CuZnY₂ (Fm3̄m, no. 225)
functional: MS2
average DOS within approximately ±0.4 eV of the Fermi level: 0.796 states/eV per atom
mixing energy relative to YZn and YCu in the Pm3̄m structure: 13.48 meV per atom

PbZrBa₂O₆ (I4/m, no. 87), N incorporated on the O sublattice (NO) (4-fold site), x_N = 16.7%
functional: r2SCAN
total spin magnetic moment of the cell: 1 Bohr magnetons

eta2-CuAl
functional: PBE
average DOS within approximately ±0.4 eV of the Fermi level: 0.182 states/eV per atom

BiNa₂SbO₄ (C2, no. 5)
functional: LDA
remark: doubtful: it includes the strain energy of another functional's geometry
formation energy from the elements: -1.6 eV/atom

TiNbGe4 (Amm2), (010) surface, 7.4 Å film
functional: PBE
surface formation energy: 1.3 J/m^2

Mg6CuSn (Amm2), In substituting for Mg (site 1 of 4), 8.33% In
functional: PBE
average DOS within approximately ±0.4 eV of the Fermi level: 0.392 states/eV per atom

NbTiO₄ (Pnc2, no. 30), (010)-oriented surface, 9.3 Å thick film
functional: PBEsol
surface formation energy: 1.3 J/m^2

ordered CuGa₀.₅Al₀.₅O₂ (P3̄m1, no. 164), Zn incorporated on the Al sublattice (ZnAl), 1-in-4 doping, with -1.2% equibiaxial strain parallel to (0001)
functional: PBEsol
substitutional energy: 5.1 eV

tetradymite-type Bi₂Se₂Te
functional: PBE+D3(BJ)
a: 4.230 Å
lattice parameter c: 29.16 Å
experiment: a = 4.218, c = 29.24 Å (tetradymite type)

emplectite (BiCuS₂), (100)-oriented surface, 12.3 Å thick film
functional: PBEsol
electron affinity (EA): 4.2 eV

SnGe₂ (P3̄m1, no. 164)
functional: PBEsol+D3(BJ)
computed VBM–CBM gap: 0.0 eV

LuRbO₂ (R3̄m, no. 166), neutral vacant Lu site (VLu), 28-atom host supercell, chemical potentials taken from the elemental phases
functional: MACE-MPA-0 (machine-learned potential)
formation enthalpy: 12.8 eV

ordered Ge₀.₉Si₀.₁ (Cm, no. 8)
functional: PBE+rVV10L
computed widest DOS gap near the Fermi level EF: 0.313 eV
computed energy gap between occupied and unoccupied states: 0.313 eV

LuH₂ (I4/mmm, no. 139), neutral vacant Lu site (VLu), 24-atom supercell at -2% equibiaxial strain parallel to (001), H-rich growth conditions
functional: PET-MAD-S 1.6 (machine-learned potential)
remark: doubtful
formation enthalpy: -0.1 eV

PdTiZr₂Si₄ (Pm, no. 6)
functional: LDA
remark: doubtful: it includes the strain energy of another functional's geometry
formation energy from the elements: -0.7 eV/atom

BePdF6 (R-3)
functional: PBE
a: 4.831 Å
lattice parameter c: 12.75 Å
theoretical density: 4.434 g/cc
mean distance to the closest neighbouring atom: 1.793 Å
shortest interatomic distance d_min: 1.769 Å